First-principles data

fergusonite LuNbO4 (space group C2/c), +2% biaxial strain in the (001) plane, other dimensions held
functional: TASK
calculated VBM–CBM gap: 4.77 eV

tetragonal H4NBr, under uniaxial strain of +1.5% in the [100] direction, other dimensions fixed
functional: B3LYP
remark: doubtful: the step to a band edge, which was taken from another method's bands, may not hold here
calculated VBM–CBM gap: 5.81 eV

ordered Si0.125Ge0.875 (space group No. 115), under uniaxial strain of -3% in the [110] direction, other dimensions fixed
functional: SCAN
calculated VBM–CBM gap: 0.28 eV

KAg3ZrSe4 (space group No. 215), ε_[110] = +1.6%, uniaxial
functional: DFT (r2SCAN)
calculated VBM–CBM gap: 1.53 eV

TiSi5Mo2Ru4 (space group No. 139)
functional: hybrid DFT (HSE06)
calculated VBM–CBM gap: 0.00 eV

LaPt2Zn2 (space group No. 69)
functional: hybrid DFT (HSE06)
calculated VBM–CBM gap: 0.00 eV

ordered WS1.75Se0.25 (space group No. 8)
functional: HISS
calculated VBM–CBM gap: 1.57 eV

Pt3TeS5 (space group No. 8), ε_[010] = +1.5%, uniaxial
functional: BEEF-vdW
remark: doubtful: it relaxed to a cell whose proportions differ from the given one's by over 8%
calculated VBM–CBM gap: 0.31 eV